DFT results

HSE06 gives a vacant Si site near the interface of SiO₂ on 4H-SiC(11-20) (interface 1, 5.3 Å deep in SiC (4H polytype), site with C coordination number 4) (remark: one site in one model; shallow levels aren't counted; the defect moves or rebonds away from this site) an equilibrium defect charge at E_F − E_V = 0, referenced to the 4H-SiC valence band of 2 e and a q(E_F = E_C), 4H-SiC of -3 e.